rock-salt ScN in Fm-3m by WC → VRH Poisson's ratio 0.188, polycrystalline longitudinal sound velocity 10.00 km s⁻¹, v_t (polycrystal) 6.203 km s⁻¹, Debye temperature derived from elastic moduli 909.6 K; vs experiment: Debye temperature 721 K
Mo₄SSe₇ in P3m1, trigonal by PBE0@PBE → calculated direct band gap 2.117 eV
Na₃LiNb₄O₁₂ in C2, monoclinic, (001)-plane biaxial strain: +1.5% by r2SCAN meta-GGA → mean atomic volume 13.8 Å³ per atom
MgAgB₂ in P-6m2, hexagonal, under 6 GPa pressure by DFT-LDA → density of states N(E) averaged over approximately E_F ± 0.2 eV 0.290 states/eV per atom, ⟨v_F⟩ 7.678 10⁵ m/s